Computed values

hybrid DFT (HSE06) predicts that Cd4Se3S (Pmn21) has a calculated minimum direct band gap of 1.72 eV and a calculated band gap with SOC of 1.61 eV.
DFT (r2SCAN) predicts that the (211) surface of Nb2C (Pnma) has an E_surf of 2.93 J m-2.